cubic ordered W0.5Mo0.5 in Fd-3m
functional: PBEsol+DMFT
largest persistent d-electron local moment in the paramagnet: 0.050 Bohr magnetons
maximum short-time (τ = 0) d-shell moment: 1.729 Bohr magnetons
quasiparticle mass enhancement: 1.045

tetragonal BeZnSe2 in P-4m2, S dopant on a Se site (S(Se)), 1-in-16 replacement
functional: BLYP
remark: doubtful: it includes the strain energy of another functional's geometry
substitution energy: -0.30 eV

monoclinic Cd3Zn5S5Se3 in Cm
functional: HISS
theoretical largest Eg near the Fermi energy: 2.705 eV
theoretical HOMO-LUMO gap: 2.705 eV

tetragonal Ti2Te in I4/mmm, (101) slab, slab thickness = 13.0 Å
functional: r2SCAN meta-GGA
work function Φ: 2.70 eV

tetragonal BaScSi in P4/nmm, (100) slab, slab thickness = 9.5 Å
functional: r2SCAN meta-GGA
mean nearest-neighbour (NN) spacing: 2.945 Å
separation of the film's two opposite outermost atomic planes: 7.928 Å
shortest nearest-neighbor distance: 2.682 Å

hexagonal BaMo3Te3 in P63/m, (0001) slab, slab thickness = 4.6 Å
functional: HSE06 hybrid DFT
theoretical electronic band gap: 1.61 eV

tetragonal IrAlO4 in I41md
functional: r2SCAN meta-GGA
ΔHf: -1.88 eV per atom

tetragonal TaRh2Ga in P4/mmm, (110) slab, slab thickness = 4.1 Å
functional: r2SCAN+SOC
work function Φ: 4.47 eV

tetragonal Rb2PdH2 in I4/mmm, (001) slab, slab thickness = 12.7 Å
functional: HISS
theoretical electronic band gap: 1.80 eV

tetragonal Y2InSn2 in P4/mbm, (100) slab, slab thickness = 7.7 Å
functional: PET-OMat-S (machine-learned potential)
surface energy σ: 0.69 J/m²

ScGe2 in Cmcm, (001) surface, 7.6 Å film
functional: BEEF-vdW
work function Φ: 4.33 eV

rhombohedral Mg2AlBiO6 in R3, Ti dopant on an Al site (Ti(Al)), 1-in-4 replacement
functional: HSE06 hybrid DFT
theoretical largest Eg near the Fermi energy: 2.625 eV
theoretical HOMO-LUMO gap: 0.000 eV